{"formula": "trigonal SrBi2O6", "sg": "No. 162", "case": "neutral H_i, 27 atoms per supercell, pure elements as reference", "xc": "PET-OMat-S (machine-learned potential)", "defect formation enthalpy ΔH_f [eV]": -1.33}
{"formula": "cubic Ti3NbCo8Al4", "sg": "No. 221", "xc": "AM05", "remark": "doubtful: it includes the strain energy of another functional's geometry", "energy relative to the composition-weighted average of TiCo2Al and NbCo2Al in their Fm-3m forms [meV per atom]": 1.658}
{"formula": "monoclinic NbMo3As6", "sg": "No. 8", "xc": "r2SCAN", "near-Fermi-level density of states (DOS, window half-width ≈ 0.4 eV) [states/eV per atom]": 0.407}
{"formula": "In7AlN8", "sg": "P3m1", "xc": "MS-PBEl", "computed highest occupied to lowest unoccupied eigenvalue gap [eV]": 0.044}
{"formula": "tetragonal IrRhCo2Al4", "sg": "No. 123", "xc": "BEEF-vdW", "V/N [Å3/atom]": 12.8}
{"formula": "orthorhombic Ti3Rh(001)", "sg": "No. 63", "case": "17.5 Å thin film", "xc": "rev-vdW-DF2", "near-Fermi-level density of states (DOS, window half-width ≈ 0.2 eV) [states/eV per atom]": 1.149}
{"formula": "hexagonal Au3Ag2In3", "sg": "No. 193", "case": "Zn_Ag, on 1 of 8 sublattice sites", "xc": "r2SCAN", "near-Fermi-level density of states (DOS, window half-width ≈ 0.4 eV) [states/eV per atom]": 0.279}
{"formula": "Ti3Cu2Al", "sg": "P4/mmm", "case": "neutral Ti-on-Al antisite, 24-atom cell", "xc": "PBEsol", "near-Fermi-level density of states (DOS, window half-width ≈ 0.4 eV) [states/eV per atom]": 1.121}